DFT results

* α-cristobalite SiO2(101) with a single-silanol density of 4.9 nm⁻², band of the torsion of OH bonded to Ta (the lower in wavenumber of 2 such; one mode per cell) at the reacting site before the step Ta-O-H* + HfCl4 → Ta-O-HfCl3* + HCl (earlier: TaCl5 binds at O-H and loses Cl as HCl, then H2O replaces the grafted group's Cl with OH, releasing HCl (four times)), 1.6 nm² supercell: rev-vdW-DF2 (remark: such values missed their lab check in r2SCAN+rVV10; less sure, as it couples to atoms that were held) harmonic wavenumber 442 cm-1
* (-111) facet of monoclinic HfO2 hydroxylated to 2.3 terminal and 2.3 bridging OH sites per nm², band of the bend of OH bonded to Hf and Zr (the higher in wavenumber of 2 such; one mode per cell) at the reacting site after the step O-H* + ZrCl4 → O-ZrCl3* + HCl, 1.3 nm² supercell: rev-vdW-DF2 (remark: such values missed their lab check in r2SCAN+rVV10; the product may have lower forms) harmonic wavenumber 756 cm-1
* bare Ru(0001) surface, band of the skeletal bend at CH bonded to two C and Ru (mixed with the antisymmetric Ru-C stretch of CH bonded to two C and Ru; the 3rd highest in wavenumber of 4 such; 2 modes per cell) at the reacting site after the step RuCp2 → C10H9Ru* + H* (RuCp2 dissociates at a C-H bond of a ring), 1.0 nm² supercell: PBEsol (remark: such values missed their lab check in r2SCAN+rVV10; the product may have lower forms) harmonic wavenumber (intensity-weighted mean) 593 cm-1
* clean 2×1-reconstructed Si(001) surface, band of the Ge-Si stretch of SiH bonded to two Cl and Ge (one mode per cell) at the reacting site after the step SiH2Cl2(g) → SiHCl2* + H* (at neighbouring atoms of two dimers in one row (bare Ge and bare Ge)), 2.4 nm² supercell: r2SCAN+rVV10 (remark: the product may have lower forms) harmonic wavenumber 354 cm-1, harmonic wavenumber with D in place of H 342 cm-1